As measured, SrZrO3 (Pnma) has a formation enthalpy of -1767.3 kJ/mol, or -3.6634 eV/atom (298 K). SrZrO3 in R-3c was studied in r2SCAN meta-GGA, where its ΔHf equals -3.58 eV per atom.

Ni17Ti6Ge4Si3 in I4mm was studied in DFT (PBEsol), where its K0 equals 207 GPa.